Calculated properties

Compound, Method, Remark, "Downhill hop rate across the step edge, per path, 25 °C [s⁻¹]", "Downhill hop rate across the step edge, per path, 100 °C [s⁻¹]", "Downhill hop rate across the step edge, per path, 250 °C [s⁻¹]", "Downhill hop rate across the step edge, per path, 400 °C [s⁻¹]"
"Cu/Cu(111), single adatom at an A-type step with alternating Cu and Ni edge atoms", transition-state theory on RPBE with r²SCAN+rVV10's prefactor, the same calculation in r2SCAN+rVV10 missed its lab check on barriers; the added element's arrangement is assumed, 130000, 3.7e+06, 1.6e+08, 1.3e+09